Simulation summary

A (11-1)-oriented surface of RbLa4InTe4 (space group C2/m) was studied in r²SCAN+rVV10, where its surface energy γ equals 0.8 J/m².

A (100)-oriented surface of Cu3TiO4 (space group P2/m) was studied in r²SCAN+U (remark: may be polar), where its surface energy γ equals 0.8 J/m².

Within r²SCAN+rVV10, a (100)-oriented surface of Cs2ZrSnTe4 (space group Pbcm) is found to have a surface energy γ of 0.3 J/m².

Within r²SCAN+rVV10, a (010)-oriented surface of ordered Cs0.25Rb0.75CdCl3 (space group Pm) is found to have a surface energy γ of 0.4 J/m².

Within DFT (r2SCAN), a (211)-oriented surface of calcium pyroantimonate (space group Fd-3m) (remark: may be polar) is found to have a surface energy γ of 1.8 J/m².

The (111) surface of Sc3Nb3Os8Sn2 (space group Pm-3m) was studied in r²SCAN+rVV10, where its surface energy γ equals 3.0 J/m².

Within DFT (r2SCAN), a (010)-oriented surface of La23TcO24(O2)12 (space group Pm) is found to have a surface energy γ of 0.6 J/m².

Within r²SCAN+rVV10, a (02-1)-oriented surface of NaMoSeS (space group P-1) (remark: may be polar) is found to have a surface energy γ of 0.8 J/m².

The (100) surface of K4Cu3NiS5 (space group Pm) was studied in DFT (r2SCAN), where its surface energy γ equals 0.2 J/m².

Within DFT (r2SCAN), a (010)-oriented surface of La2RhCu2 (space group Cmcm) is found to have a surface energy γ of 0.7 J/m².

A (011)-oriented surface of trinickel phosphide (space group Pnma) (NM calculation) was studied in r²SCAN+rVV10, where its surface energy γ equals 2.1 J/m².

A (11-22)-oriented surface of Re7MnB16 (space group P-6m2) was studied in DFT (r2SCAN), where its surface energy γ equals 3.9 J/m².

The (010) surface of Hf2TiO3N2 (space group Cmc21) was studied in DFT (r2SCAN), where its surface energy γ equals 1.1 J/m².

Within DFT (r2SCAN), a (101)-oriented surface of LiMnSe2 (space group I-42d) (different surface termination) is found to have a surface energy γ of 0.4 J/m².

Within DFT (r2SCAN), a (100)-oriented surface of NiZn3 (space group Cm) (NM calculation) is found to have a surface energy γ of 1.4 J/m².

Within DFT (r2SCAN), the (11-21) surface of La3Ga5GeO14 (space group P321) is found to have a surface energy γ of 1.1 J/m².

A (120)-oriented surface of Ca5Mg4V6O24 (space group C2) was studied in DFT (r2SCAN) (remark: may be polar), where its surface energy γ equals 0.9 J/m².

A (210)-oriented surface of Sc6WN8 (space group Fm-3m) was studied in DFT-LDA, where its surface energy γ equals 2.1 J/m².

A (210)-oriented surface of PbLa3Sb4S12 (space group P1) was studied in r²SCAN+rVV10, where its surface energy γ equals 0.5 J/m².

Within r²SCAN+rVV10, a (131)-oriented surface of CsAgZrTe2S (space group Cmcm) is found to have a surface energy γ of 0.4 J/m².

The (301) surface of BaNd4Os5Si15 (space group I4) was studied in DFT (r2SCAN) (remark: perhaps lowered by a distortion), where its surface energy γ equals 1.5 J/m².

Within DFT (PBEsol), a (10-16)-oriented surface of TaNi2Be (space group P63/mmc) (NM calculation) is found to have a surface energy γ of 3.0 J/m².

The (110) surface of FeCo2Al4 (space group I4/mmm) was studied in DFT (r2SCAN), where its surface energy γ equals 2.1 J/m².

A (101)-oriented surface of silver zinc tin sulfide (space group I-4) was studied in r²SCAN+rVV10, where its surface energy γ equals 0.5 J/m².